Computed values

compound & space group & case & experiment & method & result \\
\hline
PaTaO5 & Pbcm & - & - & r2SCAN & mean atomic volume 14.3 Å³ per atom \\
MoPd7 & Fm-3m & (110) surface & - & r2SCAN & surface energy γ 1.80 J/m² \\
CdZnSeS & R3m & - & - & r2SCAN & κ_lat along the a axis at 300 K from the phonon Boltzmann equation in r2SCAN 5.41 W/m-K; r2SCAN lattice thermal conductivity κ_L in the b direction at 300 K from the phonon Boltzmann equation 5.41 W/m-K; c-axis κ_lat at 300 K from first-principles Boltzmann transport (r²SCAN) 5.89 W/m-K; thermal-conductivity-weighted median phonon mean free path at 300 K from r2SCAN BTE calculations 114.7 nm; directionally averaged lattice thermal conductivity κ_l at 300 K for a monoisotopic composition (Peierls–Boltzmann equation, r2SCAN) 5.67 W/m-K; four-phonon scattering fraction for heat-carrying modes at 300 K from the Boltzmann transport equation with r2SCAN 22.0 % \\
CuMg3O4 (100) & Pm-3m & - & - & r2SCAN & surface energy γ 0.98 J/m² \\
Sr3Ta6Si4O26 & P-62m & - & - & Boltzmann equation in r²SCAN & fraction of the phonon thermal conductivity carried by interband tunneling at 300 K (r2SCAN BTE) 50.90 %; ratio of maximum to minimum directional lattice thermal conductivity at 300 K from the Boltzmann transport equation with the r2SCAN functional 1.85; lowest principal lattice thermal conductivity at 300 K from the phonon Boltzmann equation with r2SCAN force constants 1.13 W/m-K; mean relative phonon linewidth at 300 K (BTE, r2SCAN) 6.13 %; avg. lattice thermal conductivity (LTC) at 300 K with the r2SCAN meta-GGA 1.45 W/m-K \\
K2HgSnSe4 & I-42m & - & K2HgSnSe4 (tetragonal): band gap 2.01 eV, density 5.237 g/cm³ (X-ray density) & HSEsol & calculated smallest direct band-gap energy E_g,dir 2.46 eV; calculated fundamental gap including spin–orbit effects 2.32 eV; crystallographic density D_x 5.30 g/cm3; energy relative to competing phases -15 meV per atom \\
CaNb2N3 & P6_3/mcm & - & - & r2SCAN & magnetic moment per atom 0.00 μB/atom \\
Nd2Ti2O7 & Fd-3m & - & - & r2SCAN & bulk elastic modulus 198 GPa \\